Calculated properties

* amorphous oxide with a metal composition of In:Ga:Zn = 4:1:1, O atom (bonded to 3 In and 1 Zn; 3.79 Å from the defect) at interstitial H (charge +1; as a hydroxyl; nearest metals Zn at 2.4 Å, In at 2.5 Å, In at 2.6 Å, In at 2.7 Å and In at 2.7 Å): r2SCAN meta-GGA (remark: not checked against measurements; a learned potential made the glass; without the cell's charged background, about 0.2 eV higher per unit of positive charge; with the core hole its sign may differ) initial-state contribution to the O 1s binding energy shift from the average over O atoms in the defect-free film -0.07 eV, initial-state contribution to the O 1s binding energy shift, referenced to the same atom with no defect present -0.12 eV
* missing N atom near the interface of an Al2O3 film on GaN(0001), 3.5 Å into the GaN from interface 2, the N face, (000-1), of GaN against Al2O3, at a site bonded to 4 Ga, Fermi level at the VBM of GaN, against N2 molecules: HSE06 hybrid DFT (remark: one site in one model; not checked against measurements) defect formation energy in charge state +2 0.26 eV, defect formation energy in charge state +1 0.86 eV, defect formation energy in charge state 0 3.95 eV, defect formation energy in charge state -1 7.02 eV
* α-In2Se3-type In2S3 monolayer, with +1% strain applied biaxially, polarization flipped uniformly at constant lattice parameters: DFT (PBEsol) (remark: not checked against measurements) switching barrier 38.47 meV per 5-atom cell
* O at the asymmetric 35.4° grain boundary (1 -4 1)/(-11 -4 5) (Σ27) in fcc Cu, lowest arrangement found, 4.92 solute atoms per nm²: r2SCAN meta-GGA (remark: not checked against measurements; the solute changed the boundary's structure; a lower structure may exist) mean solute segregation energy relative to the most stable bulk Cu site (negative for binding) -1.38 eV
* the gas-phase reaction Zr(NMe2)3(hmds) → Zr(NMe2)3 + hmds, hmds: bis(trimethylsilyl)amido: PBE0-D3(BJ) (remark: not checked against measurements) bond strength as the dissociation enthalpy at T = 298 K 448.1 kJ/mol, reaction entropy at a temperature of 298 K and a pressure of 1 bar 224 J/(mol K)
* AlCl3 adsorbate on RuAl(100), Al-terminated: rev-vdW-DF2 (remark: this method missed its lab check) adsorption energy E_ads (negative = bound) -2.54 eV, formation energy E_f with respect to solid aluminum and gaseous HCl and H2 -5.55 eV
* Sc vacancy on the Al/Sc-terminated (111) surface of L1_2 Al3Sc, ideal bulk termination: r2SCAN meta-GGA (remark: not checked against measurements) E_form^eff (T = 300 °C, vs. bulk crystal at exact stoichiometry) 1.45 eV
* amorphous Ta2O5 surface with an OH density of 4.7 nm⁻², reaction Ru(tmm)(CO)3 → Ru(tmm)(CO)2* + CO (Ru(tmm)(CO)3 = tricarbonyl(trimethylenemethane)ruthenium) at a full inhibitor layer of (dimethylamino)trimethylsilane (bound by SiMe3(NMe2) + H* → SiC3H9* + C2H7N; 3.9 per nm²), less one molecule per cell,, 10 Pa gas pressure, 1.27 nm² cell: transition-state theory on ωB97M-V//r2SCAN+rVV10 (remark: not checked against measurements; one patch of a glass that a learned potential made; the slab has a lower form; with estimated vibrations) log10 of the net rate per site in s⁻¹ at 150 °C, ignoring competing reactions -17.6, log10 of the net rate per site in s⁻¹ at 250 °C, ignoring competing reactions -14.4, log10 of the net rate per site in s⁻¹ at 350 °C, ignoring competing reactions -12.2
* Lu3Pd2Ga9 (space group Immm), r2SCAN structure, axes a < b < c: r2SCAN + spin-orbit coupling + Boltzmann transport with a constant mean free path (remark: not checked against measurements) transverse ordinary magnetoresistance Δρ/ρ0 (three-axis mean, B × mean free path = 100 T·nm) 3.4 %, transverse ordinary magnetoresistance Δρ/ρ0 (three-axis mean, B × mean free path = 1000 T·nm) 81 %, longitudinal orbital MR ratio [ρ(B) − ρ(0)]/ρ(0) at Bℓ = 100 T nm, three-axis mean 1.3 %, longitudinal orbital MR ratio [ρ(B) − ρ(0)]/ρ(0) at Bℓ = 1000 T nm, three-axis mean 18 %
* hydroxylated α-Al2O3(0001) surface with 15.3 bridging OH groups per nm², F atom (in F5Mo; bonded to Mo) of the adsorbed product of the step O-H* + MoF6 → O-MoF5* + HF, adsorbate coverage of 0.73 per nm²: r2SCAN ΔSCF on r2SCAN+rVV10 geometries (remark: its lab check passed, but had no case like this; the product may have lower forms; less sure, as electrons probably drifted into a level that the hole pulls down; a charge-transfer final state, so the main line may lie higher) F 1s BE (vs. E_vac of the adsorbate-free surface, one-point calibration to experiment) 688.70 eV
* fluorinated (111) facet of bixbyite In2O3 carrying 3.4 F per square nanometre, reaction InBr* + F* + SiBr4(g) → InBr2* + SiFBr3(g) at a top In atom (originally bonded to 3 O and 3 F), surface unit cell of 1.78 nm²: RPBE//r2SCAN+rVV10 (remark: not checked against measurements; a state may be metastable) ΔE_uptake of the ligand -0.65 eV
* N solute at the Σ3 (112)[1-10] STGB in fcc Ir, most stable interstitial site, solute coverage of 1 atom per 0.72 nm²: r2SCAN meta-GGA (remark: this method missed its lab check) segregation energy with respect to the interstitial solute in bulk Ir (negative if bound) -0.65 eV
* oxidative attack of H2O2 on the Si–Si bond of Si(OH)3–SiH3 (a cluster representing silicon) in water, 6 extra explicit H2O, [etchant] = 1 M, multistep oxidation pathway: ωB97M-V/SMD//B3LYP-D4 (remark: this method missed its lab check; the change with temperature is unreliable) activation free energy at 80 °C (largest rise from the reactants or any earlier minimum) 106.3 kJ/mol, common logarithm of the transition-state theory (TST) rate per bond per second in 1 molar etchant at 80 °C -2.9
* gaseous WCl4(OH), name: tetrachloro(hydroxo)tungsten: ωB97M-V//ωB97X-D3(BJ) W 5d weight in the excess-electron MO of the relaxed anion 70 %, Cl 3p weight in the excess-electron MO of the relaxed anion 20 %, excess-electron orbital RMS radius (optimised anion) 1.6 angstrom
* InGaZnO4 (R3m) with F on 2.78% of the O sites (1.4×10²¹ cm⁻³), crystal with Ga and Zn in separate layers, periodic array of neutral dopants, site beside 1 Ga and 3 Zn, at the undoped r2SCAN lattice, site symmetry m, no spin-orbit coupling: r2SCAN meta-GGA (remark: the same calculation in HSE06 missed its lab check; another form is close in energy, and other methods may prefer it) computed energy gap change of the dopant-free host with an equal number of excess electrons in a homogeneous neutralizing background -0.002 eV, blue shift of the absorption edge of the undoped host at the same electron concentration in jellium 1.355 eV, optical mass of the pristine host at the same free-electron density with compensating jellium 0.465 m_0, unscreened free-carrier plasma energy of the undoped crystal with as many electrons and a uniform neutralising background 2.01 eV
* Al(CH3CH(CH2)CH3)2(EtCp) adsorbed on Al/Co-terminated CoAl(110): detailed balance with unit sticking on r2SCAN+rVV10//rev-vdW-DF2 (remark: the same calculation in rev-vdW-DF2 missed its lab check on binding energies; the program warned about an electronic state; the slab's lower magnetic state isn't used) log10 k_des(200 °C) in s⁻¹ -17.6, log10 k_des(300 °C) in s⁻¹ -10.9, log10 k_des(400 °C) in s⁻¹ -6.2
* SiN* → N* + Si* on Si-terminated tetragonal MoSi2(112): rev-vdW-DF2 (remark: the saddle has no imaginary mode on a rigid slab) nitrogen-silicon distance in the activated complex (bond being broken) 2.53 angstrom, total net Bader charge of the adsorbed species in the TS geometry -1.74 e, zero-point energy contribution to the forward activation barrier -0.02 eV
* polar orthorhombic (Pca21) ZrO2 with Sr on 3.12% of the cation sites and compensating vacancies on 1.56% of the O sites, clamped to the polar phase's (111) plane at 0% biaxial strain, in its own lowest orientation, one quasi-random Zr31SrO63 cell: DFT (PBEsol) (remark: not checked against measurements) relative energy with respect to the ferroelectric Pca2_1 film 0.0 meV per formula unit
* B2 ScCd (space group Pm-3m), r2SCAN structure: PBEsol + Boltzmann transport with a constant mean free path (remark: not checked against measurements) transverse ordinary magnetoresistance Δρ/ρ0 (three-axis mean, B × mean free path = 100 T·nm) 1.1 %, transverse ordinary magnetoresistance Δρ/ρ0 (three-axis mean, B × mean free path = 1000 T·nm) 22 %, longitudinal orbital MR ratio [ρ(B) − ρ(0)]/ρ(0) at Bℓ = 100 T nm, three-axis mean 0.24 %, longitudinal orbital MR ratio [ρ(B) − ρ(0)]/ρ(0) at Bℓ = 1000 T nm, three-axis mean 4.5 %
* formation of Si* and Me-amd* from SiN(C(CH3)(NCH3))(CH3)* on the (111) facet of Ni, Me-amd: N,N'-dimethylacetamidinate: RPBE//rev-vdW-DF2 forward barrier Ea,fwd, referenced to the adsorbed reactant 0.80 eV
* wurtzite-structure AlN containing 8.33 at.% calcium and 8.33 at.% silicon relative to total cations, zero stress, one Al40Ca4Si4N48 SQS supercell, coherent switching path through the planar layered-hexagonal structure: r2SCAN+rVV10 (remark: this method missed its lab check; real films switch at far lower fields) intrinsic coercive field for forward switching, from the steepest slope of the energy path 33.1 MV/cm, homogeneous-switching coercive field from the path's steepest slope, backward 33.4 MV/cm
* dissociative electron ionisation of an isolated HfCl(OH)2 molecule into Hf(OH)2⁺, atomic chlorine and 2 outgoing electrons: B2GP-PLYP-D3(BJ)//ωB97X-D3(BJ) (remark: not checked against measurements) thermodynamic threshold energy at 0 K 11.67 eV
* Ti(cyclo[CCHCHCHCH])Cl3 adsorbed on Si-terminated C54-TiSi2(111): rev-vdW-DF2 net Bader charge of the adsorbate -0.95 e, change in work function due to adsorption of one adsorbate per 1.36 nm² -0.08 eV, maximum harmonic vibrational wavenumber of the adsorbate 3150 cm-1
* boron-doped silicon (Fd-3m) with a substitutional dopant concentration of 7.7×10²⁰ cm⁻³ (1.56 at.%), without spin-orbit coupling, periodic arrangement of neutral dopant atoms, undoped bulk r2SCAN cell dimensions: r2SCAN meta-GGA (remark: the same calculation in HSE06 missed its lab check) hole optical effective mass 0.366 m_0, unscreened plasma energy ħω_p 1.71 eV
* Co (space group P6_3/mmc, No. 194), (0001) cleavage with In replacing Co atoms at the fracture plane, In coverage 4.78 atoms nm⁻² or 1 per 4 primitive 1×1 cells, no net cell charge, cleavage through a 1.98 Å interlayer gap: DFT (PBEsol) (remark: not checked against measurements) rigid ΔW_sep per In atom (doped minus pure crystal) -1.26 eV, theoretical cohesive strength for rigid-block separation 30.4 GPa, change in peak cohesive stress (σ_max − σ_max,pure)/σ_max,pure -16.3 %
* Rh (space group Fm-3m, No. 225), Rh-site Zr at the (111) ISF: r2SCAN meta-GGA (remark: not checked against measurements) segregation energy at the site closest to the fault plane (negative = bound) -0.219 eV
* a-InZnO (In:Zn = 1:3), Zn atom (with a share of the trapped electrons; neighbours O at 1.90, 1.94 and 1.99 Å; nearest metal In at 2.66 Å; 2.36 Å from the defect) at interstitial H (charge -1; as a hydroxyl; nearest metals Zn at 2.4 Å, Zn at 2.4 Å, In at 2.5 Å, In at 2.6 Å and Zn at 3.4 Å): r2SCAN meta-GGA (remark: such values missed their lab check; a learned potential made the glass; it may ionize in a larger cell; metals trap two of the electrons, and in HSE06 such forms are almost never as stable as charge +1) ⁶⁷Zn quadrupolar coupling constant C_Q 34.5 MHz, EFG tensor asymmetry 0.17
* rutile-phase TiO2 containing 2 Al in place of Ti and 1 vacant O site per 8 formula units, (001) epilayer, +2% biaxial strain, most stable atomic arrangement identified, sp. gr. Cm: r2SCAN+rVV10 (remark: not checked against measurements) O character of the VBM 0.97, Ti contribution to the conduction band minimum 0.89, O contribution to the conduction band minimum 0.09
* the gas-phase reaction C6H5NH2 + Si(NH2)4 → NH3 + Si(NH2)3(NHC6H5), second reactant: a molecular model of an amino group; surface modeled: silicon nitride: transition-state theory with Eckart tunneling on ωB97M-V//ωB97X-D3(BJ) (remark: not checked against measurements) log10 k at 100 °C (high-pressure limit, k in cm³ molecule⁻¹ s⁻¹) -31.1, log10 k at 200 °C (high-pressure limit, k in cm³ molecule⁻¹ s⁻¹) -27.9, log10 k at 300 °C (high-pressure limit, k in cm³ molecule⁻¹ s⁻¹) -25.7, log10 k at 400 °C (high-pressure limit, k in cm³ molecule⁻¹ s⁻¹) -24.2
* amorphous Si3N4 with 4.3 NH2 and 4.3 NH per nm², reaction N-H* + Hf(NMe2)4 → N-Hf(NMe2)3* + HNMe2 (Hf(NMe2)4 = tetrakis(dimethylamido)hafnium) at a full inhibitor layer of butylamine (bound by BuNH2 → C4H11N*; 1.7 per nm²), 1.16 nm² cell, gas at 10 Pa: transition-state theory on optB88-vdW//r2SCAN+rVV10 (remark: not checked against measurements; its edge-sharing tetrahedra may be unusually reactive; one patch of a glass that a learned potential made; the reference layer relaxed to a lower form; the slab has a lower form; with estimated vibrations) log10 of the net rate per site in s⁻¹ at 150 °C, ignoring competing reactions 3.7, log10 of the net rate per site in s⁻¹ at 250 °C, ignoring competing reactions 1.8, log10 of the net rate per site in s⁻¹ at 350 °C, ignoring competing reactions 0.4
* Si dangling bond (backed by two Si and one O) near the interface of SiO2 on Si(001) (model 3), at a depth of 0.8 Å in the Si from interface 2: HSE06 hybrid DFT (remark: one site in one model; one charge is only metastable; this method failed its lab check) optical (vertical) transition level ε_opt(-1→0) above the valence band edge of Si 0.90 eV, Franck-Condon shift in the final state of the -1 → 0 charge transition 0.39 eV, mass-weighted distortion ΔQ (0/-1) 6.1 amu^½ Å
* N1 Nb1 (space group P-6m2, No. 187), neutral vacant Nb site, referenced to elemental Nb: r2SCAN meta-GGA (remark: not checked against measurements) E_form 3.68 eV